First-principles data

Compound & Symmetry & Method & Result \\
\hline
BCs$_{3}$Ge$_{2}$O$_{7}$ & C2/c, no. 15 & DFT (r2SCAN) & per-atom electron population of the occupied Cs(5p) states 5.9; DOS-weighted average of E − E$_{VBM}$ over occupied Cs 5p states -6.64 eV; per-atom electron population of the occupied Ge(4s) states 0.6; DOS-weighted average of E − E$_{VBM}$ over occupied Ge 4s states -7.29 eV; per-atom electron population of the occupied Ge(4p) states 1.0; DOS-weighted average of E − E$_{VBM}$ over occupied Ge 4p states -4.05 eV \\
BaCu2Ga3 & P6/mmm & DFT (r2SCAN) & per-atom electron population of the occupied Ba(5p) states 5.9; Ba 5p-band center vs. E$_{F}$ (occupied states) -13.18 eV; per-atom electron population of the occupied Cu(3d) states 9.7; Cu 3d-band center vs. E$_{F}$ (occupied states) -3.14 eV; per-atom electron population of the occupied Ga(4s) states 1.3; Ga 4s-band center vs. E$_{F}$ (occupied states) -6.21 eV \\
Cl$_{6}$Cu$_{2}$HgK$_{2}$ & C2/m, no. 12 & r²SCAN+rVV10 & per-atom electron population of the occupied Cl(3p) states 5.6; DOS-weighted average of E − E$_{VBM}$ over occupied Cl 3p states -3.63 eV \\
CaAl2Si3O10·3H2O & Cc & DFT (r2SCAN) & per-atom electron population of the occupied Al(3p) states 0.7; DOS-weighted average of E − E$_{VBM}$ over occupied Al 3p states -3.25 eV; per-atom electron population of the occupied H(1s) states 0.3; DOS-weighted average of E − E$_{VBM}$ over occupied H 1s states -6.27 eV; per-atom electron population of the occupied Si(3p) states 0.9; DOS-weighted average of E − E$_{VBM}$ over occupied Si 3p states -3.96 eV \\
CaPtSi$_{2}$ & Cmcm, no. 63 & DFT (r2SCAN) & per-atom electron population of the occupied Pt(5d) states 9.0; Pt 5d-band center vs. E$_{F}$ (occupied states) -4.41 eV; per-atom electron population of the occupied Si(3p) states 3.1; Si 3p-band center vs. E$_{F}$ (occupied states) -3.53 eV \\
BiIn$_{3}$Te$_{2}$ & I4/mmm, no. 139 & r²SCAN+rVV10 & per-atom electron population of the occupied Bi(6s) states 1.7; Bi 6s-band center vs. E$_{F}$ (occupied states) -10.86 eV; per-atom electron population of the occupied Bi(6p) states 3.3; Bi 6p-band center vs. E$_{F}$ (occupied states) -2.67 eV; per-atom electron population of the occupied In(5s) states 1.4; In 5s-band center vs. E$_{F}$ (occupied states) -4.95 eV \\
CuNi(CN)4 & Cmcm & r²SCAN+rVV10 & per-atom electron population of the occupied N(2p) states 3.7; DOS-weighted average of E − E$_{VBM}$ over occupied N 2p states -4.23 eV \\
spinel cadmium indium selenide & - & r²SCAN+rVV10 & per-atom electron population of the occupied Cd(4d) states 10; DOS-weighted average of E − E$_{VBM}$ over occupied Cd 4d states -7.95 eV; per-atom electron population of the occupied In(5s) states 1.0; DOS-weighted average of E − E$_{VBM}$ over occupied In 5s states -5.57 eV; per-atom electron population of the occupied In(5p) states 1.6; per-atom electron population of the occupied Se(4p) states 4.7 \\